Calculated properties

Formula & Space group & System & Method & Remark & Result \\
\hline
an O vacancy near the interface of amorphous Hf0.5Zr0.5O2 on amorphous SiO2 & - & 0.3 Å into the amorphous Hf0.5Zr0.5O2 from interface 1 & HISS & one site in one model; shallow levels aren't counted; a lower structure may be missing & equilibrium charge state for E$_{F}$ = E$_{VBM}$ of a-Hf$_{0.5}$Zr$_{0.5}$O$_{2}$ 2 e; stable charge state at the CBM of amorphous Hf$_{0.5}$Zr$_{0.5}$O$_{2}$ 0.00 e \\
reaction Cu(hfac)(cod)(g) + [Al(N(CH3)2)3]2(g) → CuAl(s) + Al(N(CH3)2)2(hfac)(g) + cod(g) + 4 CH3NCH2(g) + 2 H2(g) & - & cod: 1,5-cyclooctadiene, hfac: hexafluoroacetylacetonate & ωB97M-V with measured sublimation enthalpies and rev-vdW-DF2's formation energy of the solid & this method missed its lab check & ΔH$_{r}$ at 298 K 5.46 eV \\
amorphous indium gallium oxide with an atomic In:Ga ratio of 1:5 & - & Ga atom (with a share of the trapped electrons; neighbours O at 1.89, 1.92 and 2.09 Å; nearest metal In at 2.66 Å; 2.71 Å from the defect) at interstitial H (charge -1; as a hydroxyl; nearest metals Ga at 2.5 Å, In at 2.7 Å, Ga at 2.7 Å, Ga at 2.9 Å and Ga at 2.9 Å) & HSE06 ΔSCF on r2SCAN geometries & not checked against measurements; a learned potential made the glass; metals trap two of the electrons, and in HSE06 such forms are almost never as stable as charge +1; without the cell's charged background, about 0.2 eV higher per unit of positive charge & E$_{B}$(Ga 2p) − ⟨E$_{B}$(Ga 2p, defect-free film)⟩ -0.44 eV \\
MoSi2 & I4/mmm & free-standing 1.19 nm thick (101) film, 12 atomic layers, both faces Si-terminated and cut 0.99 Å above the next Mo layer, with 7.4 F atoms/nm² adsorbed in an ordered layer on the top face & RPBE on rescaled r2SCAN geometries & - & DOS at E$_{F}$ per conductor atom 0.293 states/(eV atom) \\
α-cristobalite SiO2(101) with 4.9 single silanols per nm² & - & C atom (in a molecule with no bond to the surface; bonded to 2 H and 2 C; one of 2 alike) of intact adsorbed (1,3-cyclohexadiene)(methylcyclopentadienyl)iridium, coverage 0.61 per nm² & HSE06 ΔSCF on r2SCAN+rVV10 geometries & its lab check passed, but had no case like this & E$_{B}$(C 1s) (adsorbate-free surface E$_{vac}$ = 0, calibrated to one experimental line) 289.99 eV \\
ferroelectric LiTaO$_{3}$ & R3c & cobalt on the lithium site (CoLi) & DFT-HSE06 & - & shortest Co–O bond length, q = +6 1.78 angstrom; off-center displacement of Co (charge state +6) 0.36 angstrom; shortest Co–O bond length, q = +4 1.83 angstrom; off-center displacement of Co (charge state +4) 0.35 angstrom; shortest Co–O bond length, q = +3 1.87 angstrom; off-center displacement of Co (charge state +3) 0.33 angstrom \\
single In interstitial in densified amorphous SiO$_{2}$ & - & charge state q = +3, electron chemical potential at midgap, average over the cells' most stable sites & PBEsol on r2SCAN geometries & not checked against measurements; the glass is a bond-switching model & solution energy with respect to elemental bulk In 5.48 eV; incorporation energy relative to an isolated In atom 2.76 eV \\
periclase (MgO) & - & carbon at an interstitial site (C$_\text{i}$), 1×10²⁰ cm⁻³ of defects in the +4 charge state, neglecting phonon-carrier scattering & HSE06 (partly with r2SCAN force constants) + T-matrix and Boltzmann transport & the same calculation in r2SCAN missed its lab check on dopants that give free carriers; the defect's scattering is probably a little low & κ$_{lat}$(200 K) 46.3 W/m·K; κ$_{lat}$(400 K) 26.5 W/m·K; κ$_{lat}$(600 K) 18.6 W/m·K \\
wurtzite GaN & P6$_{3}$mc & silicon–magnesium defect pair (SiGa–MgGa), ground-state configuration in each charge state & DFT-HSE06 & not checked against measurements & lowest eigenvalue of the elastic dipole tensor in charge state 0 (positive for lattice expansion) -4.7 eV; median of the three elastic dipole tensor eigenvalues for the defect with charge 0 (positive when the crystal tends to expand) -3.7 eV; elastic dipole tensor, max. principal value (q = 0, > 0 for expansion) -2.1 eV \\
the gas-phase dissociation MgH(NEt2)⁺ → MgH⁺ + NEt2 & - & - & ωB97M-V//ωB97X-D3(BJ) & not checked against measurements & 0 K dissociation energy 2.84 eV \\
P42/nmc-phase Hf$_{0.5}$Zr$_{0.5}$O$_{2}$ with 12.5% La and 6.25% Ti cation substitution, compensated by vacancies on 3.12% of the O sites & - & no applied stress, one SQS realization with cell contents Hf$_{13}$Zr$_{13}$La$_{4}$Ti$_{2}$O$_{62}$ & DFT-PBEsol & not checked against measurements; the tetragonal cell is distorted, and is tetragonal only on average & average high-frequency dielectric constant ε$_{∞}$ 5.34 \\
Si-Si bond rupture of SiF$_{2}$-Si under attack by F⁻ (with NH$_{4}$⁺) in aqueous solution, on an edge of a ten-atom cage of silicon with H caps, as on a (100) face (cluster model) & - & associative mechanism, 3 additional explicit waters, preformed etchant complex at 1 mol/L & LC-ωPBE-D3(BJ)/SMD//B3LYP-D4 & this method missed its lab check & relative Gibbs energy of the pre-reactive complex (25 °C, separated reactants as zero) 16.0 kJ/mol; G$_{rel}$ of the 1st TS (forming Si–F bond, 25 °C, zero at separated reactants) 20.5 kJ/mol; Gibbs free energy of the first intermediate (adduct) relative to the separated reactants at 25 °C -6.2 kJ/mol; ΔG(separated reactants → Int2) at 25 °C, with the bond cleaved and a new substituent on the central atom 65.8 kJ/mol; Gibbs energy at 25 °C of the third reaction intermediate (bond broken, new group bonded to the center) minus that of the separated reactants 51.2 kJ/mol; G$_{rel}$ of the 4th TS (H transfer, 25 °C, zero at separated reactants) 52.8 kJ/mol \\